Simulation summary

Calculations on Si (Fd-3m) (in shear on (110) along [001], other stresses relaxed) with r²SCAN yield a ρv² of the slowest elastic wave under 28% shear strain of 5.9 GPa.
With r²SCAN, we obtain for LiTaO3 (R3c) (isostructural with LiNbO3, stretched biaxially to equal strains in the (10-10) plane, thickness free to change) (remark: past the first instability in r2SCAN) a ρv² of the softest acoustic branch as q → 0 (ε_biaxial = 6%) of -3.6 GPa and a ρv² of the softest acoustic branch as q → 0 (ε_biaxial = 8%) of -29.5 GPa.
With r²SCAN, we obtain for NiAl (Pm-3m) (strained along the (100) plane normal, no lateral cell relaxation) (remark: run without spin, though a magnetic state lies lower at the highest stress) a smallest Christoffel matrix eigenvalue ρv² over all directions at 18% tensile strain of 21.6 GPa.
Calculations on Al2O3 (R-3c) (corundum structure, uniaxial compression along [10-10], all other stress components relaxed) with r²SCAN (remark: past the first instability in r2SCAN) yield an effective elastic modulus of the slowest sound wave at a compressive strain of 20% of -18.0 GPa, an effective elastic modulus of the slowest sound wave at a compressive strain of 22% of -43.6 GPa and an effective elastic modulus of the slowest sound wave at a compressive strain of 25% of -87.0 GPa.
With r²SCAN, we obtain for TiN (Fm-3m) (strained along the (110) plane normal, no lateral cell relaxation) (remark: run without spin, though a magnetic state lies lower at the highest stress; past the first instability in r2SCAN) a smallest Christoffel matrix eigenvalue ρv² over all directions at 9% tensile strain of 104.0 GPa, a smallest Christoffel matrix eigenvalue ρv² over all directions at 12% tensile strain of 66.9 GPa and a smallest Christoffel matrix eigenvalue ρv² over all directions at 21% tensile strain of -10.5 GPa.
With r²SCAN, we obtain for Ta (Im-3m) (in tension along [221], other stresses relaxed) a smallest Christoffel matrix eigenvalue ρv² over all directions at 17.5% tensile strain of 12.3 GPa and a smallest Christoffel matrix eigenvalue ρv² over all directions at 20% tensile strain of 3.5 GPa.
With r²SCAN, we obtain for W (Im-3m) (shear plane (123), shear direction [-1-11], remaining stresses zero) a ρv² of the slowest elastic wave under 17.5% shear strain of -0.7 GPa.
Calculations on ZnO (P63mc) (wurtzite phase, under pure shear stress on the (11-20) plane in the [0001] direction) with r²SCAN yield a ρv² of the slowest elastic wave under 17.5% shear strain of 21.4 GPa and a ρv² of the slowest elastic wave under 24.5% shear strain of 7.2 GPa.
With r²SCAN, we obtain for SiO2 (P3121) (α-quartz type, relaxed shear deformation along [-12-1-3] on (01-11)) (remark: the indices depend on the axes' setting, which may be turned 180° about c from the usual one) a ρv² of the slowest elastic wave under 42% shear strain of 3.4 GPa.
With r²SCAN, we obtain for Ru (P63/mmc) (strained along the (0001) plane normal, no lateral cell relaxation) (remark: past the first instability in r2SCAN) a smallest Christoffel matrix eigenvalue ρv² over all directions at 9% tensile strain of 106.5 GPa and a smallest Christoffel matrix eigenvalue ρv² over all directions at 15% tensile strain of 53.8 GPa.
Calculations on GaN (P63mc) (wurtzite phase, tensile loading in the [0001] direction under 4 GPa constant confining pressure, remaining stresses relaxed, stress and strain measured from the hydrostatically compressed state) with r²SCAN yield a smallest Christoffel matrix eigenvalue ρv² over all directions at 12.5% tensile strain of 57.2 GPa.
Calculations on LiNbO3 (R3c) (structure type LiNbO3, tensile axis ∥ [2-1-10], other σij = 0) with r²SCAN yield a smallest Christoffel matrix eigenvalue ρv² over all directions at 7.5% tensile strain of 19.9 GPa.
Calculations on Cu (Fm-3m) (shear plane (001), shear direction [100], remaining stresses zero) with r²SCAN yield a ρv² of the slowest elastic wave under 10.5% shear strain of 3.6 GPa.
Calculations on MoSi2 (I4/mmm) (C11b-type structure, fully relaxed shear deformation in the (013)[100] system) with r²SCAN yield a ρv² of the slowest elastic wave under 17.5% shear strain of 65.0 GPa.
With r²SCAN, we obtain for C (Fd-3m) (shear plane (001), shear direction [110], remaining stresses zero) (remark: past the first instability in r2SCAN) a ρv² of the slowest elastic wave under 21% shear strain of -53.8 GPa.
Calculations on Rh (Fm-3m) (strained along the (111) plane normal, no lateral cell relaxation) with r²SCAN (remark: run without spin, though a magnetic state lies lower at the highest stress) yield a smallest Christoffel matrix eigenvalue ρv² over all directions at 9% tensile strain of 62.7 GPa.
With r²SCAN, we obtain for RuAl (Pm-3m) ([001] shear on (110) at fixed hydrostatic p = 4 GPa, other σij relaxed, σ and ε taken with respect to the unsheared state at p) (remark: run without spin, though a magnetic state lies lower at the highest stress; past the first instability in r2SCAN) a ρv² of the slowest elastic wave under 21% shear strain of 17.0 GPa.
Calculations on Nb (Im-3m) (stretched along [110], otherwise unconstrained) with r²SCAN (remark: the structure may change to another form before the highest stress) yield a smallest Christoffel matrix eigenvalue ρv² over all directions at 7.5% tensile strain of 13.1 GPa and a smallest Christoffel matrix eigenvalue ρv² over all directions at 12.5% tensile strain of 1.0 GPa.
Calculations on Ir (Fm-3m) (constant hydrostatic P = 4 GPa, tension ∥ [111], other σij relaxed, σ and ε referenced to the state under P alone) with r²SCAN (remark: past the first instability in r2SCAN) yield a smallest Christoffel matrix eigenvalue ρv² over all directions at 10% tensile strain of 86.9 GPa and a smallest Christoffel matrix eigenvalue ρv² over all directions at 15% tensile strain of 15.2 GPa.
Calculations on Ga2O3 (C2/m) (β-gallia-type structure, axes b < c < a, β = 104°, in compression along [010], other stresses relaxed) with r²SCAN yield an effective elastic modulus of the slowest sound wave at a compressive strain of 8% of 17.7 GPa and an effective elastic modulus of the slowest sound wave at a compressive strain of 10% of 6.5 GPa.
Calculations on WSi2 (I4/mmm) (C11b structure, under a constant hydrostatic pressure of 4 GPa, in tension along [001], other stresses relaxed, stress and strain counted from the hydrostatic state) with r²SCAN (remark: past the first instability in r2SCAN) yield a smallest Christoffel matrix eigenvalue ρv² over all directions at 10% tensile strain of 106.3 GPa and a smallest Christoffel matrix eigenvalue ρv² over all directions at 15% tensile strain of 42.4 GPa.
Calculations on CoSi2 (Fm-3m) (cubic fluorite, shear plane (001), shear direction [100], all other σij = 0) with r²SCAN (remark: past the first instability in r2SCAN) yield a ρv² of the slowest elastic wave under 10.5% shear strain of 22.7 GPa, a ρv² of the slowest elastic wave under 14% shear strain of 17.5 GPa, a ρv² of the slowest elastic wave under 17.5% shear strain of 20.2 GPa and a ρv² of the slowest elastic wave under 28% shear strain of 29.6 GPa.
Calculations on GaAs (F-43m) (stretched along [211], otherwise unconstrained) with r²SCAN yield a smallest Christoffel matrix eigenvalue ρv² over all directions at 15% tensile strain of 14.5 GPa.
With r²SCAN, we obtain for Al (Fm-3m) (in shear on (111) along [-1-12], other stresses relaxed) (remark: past the first instability in r2SCAN) a ρv² of the slowest elastic wave under 17.5% shear strain of 11.8 GPa and a ρv² of the slowest elastic wave under 21% shear strain of 2.8 GPa.
Calculations on Si3N4 (P63/m) (β-Si3N4-type phase, compressive loading in the [0001] direction, remaining stresses relaxed to zero) with r²SCAN (remark: past the first instability in r2SCAN) yield an effective elastic modulus of the slowest sound wave at a compressive strain of 12% of -6.7 GPa, an effective elastic modulus of the slowest sound wave at a compressive strain of 14% of -35.9 GPa, an effective elastic modulus of the slowest sound wave at a compressive strain of 16% of -68.9 GPa and an effective elastic modulus of the slowest sound wave at a compressive strain of 25% of -714.8 GPa.
With r²SCAN, we obtain for MgO (Fm-3m) (shear plane (001), shear direction [100], remaining stresses zero) a ρv² of the slowest elastic wave under 21% shear strain of 21.9 GPa.